Calculated properties

When a neutral native Pt interstitial (Pt_i) in La3PtSi3 [No. 2] (28-atom cell, from the pure elements) is calculated with PBEsol, the ΔEf is 0.31 eV. We ran PBEsol on a neutral vacancy on the Ge sublattice (VGe) (site 3 of 3) in SnGe3Si10 [No. 8] (28-atom cell, from the pure elements) (remark: doubtful) and found that its ΔEf is 2.63 eV. We ran PET-MAD-S 1.6 (machine-learned potential) on a neutral vacancy on the Ta sublattice (VTa) in TaW2Mo [No. 216] (32-atom cell, from the pure elements) and found that its ΔEf is 3.67 eV. When a neutral vacancy on the S sublattice (VS) (site 2 of 2) in Y8CSe3S4 [No. 166] (32-atom cell, from the pure elements) is calculated with HSE06 (remark: doubtful: it includes the strain energy of another functional's geometry), the ΔEf is 4.60 eV. When a neutral In-on-Au antisite (next to 5 Au, 4 In and 1 Sn) in Au6In2Sn [C2/m] (27-atom cell, from the pure elements) is calculated with PET-OMat-S (machine-learned potential), the ΔEf is 0.06 eV. When a neutral vacancy on the Pb sublattice (VPb) (next to 3 Se and 3 Te) in Pb4SSeTe2 [No. 166] (32-atom cell, from the pure elements) is calculated with MACE-MPA-0 (machine-learned potential), the ΔEf is 1.41 eV. We ran r²SCAN on neutral Al on the In site (AlIn) (site 4 of 4) in In4AlPSb4 [No. 8] (30-atom cell, from the pure elements) and found that its ΔEf is -0.08 eV. When a neutral native Ni interstitial (Ni_i) in Ni [No. 225] (27-atom cell, from the pure elements) is calculated with EAM (force field), the ΔEf is 4.74 eV. We ran MS1 on neutral Sb on the In site (SbIn) (site 1 of 3) in ordered In0.75Al0.25Sb [No. 156] (32-atom cell, from the pure elements) (remark: doubtful: it includes the strain energy of another functional's geometry) and found that its ΔEf is 1.36 eV. We ran r²SCAN on a neutral vacancy on the S sublattice (VS) (next to 1 Mo and 2 Sn) in a sheet of SnWMoS6 (27-atom cell, from the pure elements) and found that its ΔEf is 1.15 eV. We ran r²SCAN on a neutral vacancy on the Ge sublattice (VGe) in Sr2Rh5Ge4 [No. 69] (33-atom cell, from the pure elements) and found that its ΔEf is 2.50 eV. When a neutral Ir vacancy in NbRuIr2 [P4/mmm] (32-atom cell, from the pure elements) is calculated with PBEsol, the ΔEf is 3.59 eV. When neutral Pd on the Al site (PdAl) (11-fold site) in PdAl6Ge2 [No. 157] (27-atom cell, from the pure elements) is calculated with HSE06 (remark: doubtful: it includes the strain energy of another functional's geometry), the ΔEf is -1.54 eV. We ran MS-B86bl on a neutral vacancy on the Si sublattice (VSi) in Ti6Ge2Si [No. 157] (54-atom cell, from the pure elements) (remark: doubtful: it includes the strain energy of another functional's geometry) and found that its ΔEf is 2.71 eV. When a neutral vacancy on the Ta sublattice (VTa) in YTa2Ni9 [No. 166] (36-atom cell, from the pure elements) is calculated with optB86b-vdW (remark: doubtful: it includes the strain energy of another functional's geometry), the ΔEf is 2.50 eV. When a neutral Hf vacancy (site 1 of 2) in Hf3MnN [Cmcm] (30-atom cell, from the pure elements) is calculated with HSE06 (remark: doubtful: it includes the strain energy of another functional's geometry), the ΔEf is -3.10 eV. When neutral P on the Al site (PAl) (site 2 of 3) in InAl5P6 [No. 21] (24-atom cell, from the pure elements) is calculated with PET-OMat-S (machine-learned potential), the ΔEf is 2.82 eV. We ran PBEsol on a neutral vacancy on the Ti sublattice (VTi) (site 2 of 2) in Zr4Ti3N7 [No. 2] (28-atom cell, from the pure elements) and found that its ΔEf is 3.56 eV. We ran HSE06 on a neutral vacancy on the Pt sublattice (VPt) (site 1 of 4) in HfMoPt4Si6 [No. 6] (24-atom cell, from the pure elements) (remark: doubtful: it includes the strain energy of another functional's geometry) and found that its ΔEf is 3.26 eV. We ran r2SCAN+rVV10 on neutral Cu on the Sc site (CuSc) (site 3 of 3) in Sc5CuZn4 [No. 123] (40-atom cell, from the pure elements) and found that its ΔEf is 1.17 eV. We ran WC on a neutral vacancy on the Al sublattice (VAl) in Pt5AlSn [No. 123] (28-atom cell, from the pure elements) (remark: doubtful: it includes the strain energy of another functional's geometry) and found that its ΔEf is 4.52 eV. When neutral P on the Ga site (PGa) in InGaAlP3 [No. 4] (24-atom cell, from the pure elements) is calculated with r²SCAN, the ΔEf is 2.92 eV. When neutral Ga on the Te site (GaTe) in ZnInGaSe3Te [No. 1] (35-atom cell, from the pure elements) is calculated with HSE06 (remark: doubtful: it includes the strain energy of another functional's geometry), the ΔEf is 2.35 eV. We ran SG4 on a neutral vacancy on the Ti sublattice (VTi) in TiRhCu4 [No. 216] (24-atom cell, from the pure elements) and found that its ΔEf is 3.90 eV. We ran PET-OMAD-S (machine-learned potential) on a neutral vacancy on the Cu sublattice (VCu) (site 2 of 2) in Au12Cu3Zn [No. 123] (32-atom cell, from the pure elements) and found that its ΔEf is 0.43 eV. We ran rVV10 on a neutral vacancy on the Se sublattice (VSe) (site 3 of 7) in TiPt3SSe7 [No. 8] (24-atom cell, from the pure elements) (remark: doubtful: it relaxed to a cell whose proportions differ from the given one's by over 8%) and found that its ΔEf is 1.68 eV. When a neutral Ge vacancy (site 3 of 7) in SnGe [R3m] (42-atom cell, Ge-rich) is calculated with HSE06 (remark: doubtful: it includes the strain energy of another functional's geometry), the ΔEf is 2.12 eV. We ran PET-MAD-S 1.6 (machine-learned potential) on a neutral Al vacancy (8-fold site) in RuCu2Al3 [P4/mmm] (24-atom cell, from the pure elements) and found that its ΔEf is 1.24 eV. When neutral Cu on the In site (CuIn) (4-fold site) in Cu3In7 [No. 229] (40-atom cell, Cu-rich) is calculated with PET-OMat-S (machine-learned potential), the ΔEf is 0.62 eV. We ran TM on neutral Si on the Ta site (SiTa) in HfTa2WSi2 [No. 42] (36-atom cell, from the pure elements) (remark: doubtful: it includes the strain energy of another functional's geometry) and found that its ΔEf is 1.83 eV. We ran r²SCAN on a neutral Hf-on-Al antisite (12-fold site) in HfCoAl5 [P4/mmm] (28-atom cell, from the pure elements) and found that its ΔEf is 0.94 eV. We ran MACE-MPA-0 (machine-learned potential) on a neutral Si vacancy (site 1 of 2) in RuCoNi2Si8 [I4/mmm] (24-atom cell, from the pure elements) and found that its ΔEf is 1.54 eV.